Task: estimate the DFT (r2SCAN) result for matlockite-type SmOCl.
Answer: mean Bader atomic volume of samarium 15.9 Å3, mean Bader atomic volume of oxygen 12.3 Å3 and mean Bader atomic volume of chlorine 25.3 Å3

Q: What does DFT (r2SCAN) give for IrYSi2 in Immm, No. 71?
A: The interband imaginary permittivity ε″ at 0.5 eV is 38, the interband imaginary permittivity ε″ at 0.75 eV is 26, the interband imaginary permittivity ε″ at 1 eV is 22, the interband imaginary permittivity ε″ at 1.25 eV is 20, the interband imaginary permittivity ε″ at 1.5 eV is 17 and the interband imaginary permittivity ε″ at 2 eV is 14.

Q: What does r2SCAN+rVV10 give for Rb3P11 in Pbcn, No. 60?
A: The average net Bader charge per Rb atom is 0.81 e and the average net Bader charge per P atom is -0.22 e.

Task: estimate the DFT (r2SCAN) result for Pd2NdSi in Pnma, No. 62.
Answer: Nd 5d electron count per atom (filled states) 2.1, centre of gravity of the occupied Nd 5d states with respect to the Fermi energy -2.86 eV, Pd 4d electron count per atom (filled states) 9.3, centre of gravity of the occupied Pd 4d states with respect to the Fermi energy -3.62 eV, Si 3p electron count per atom (filled states) 2.9 and centre of gravity of the occupied Si 3p states with respect to the Fermi energy -3.38 eV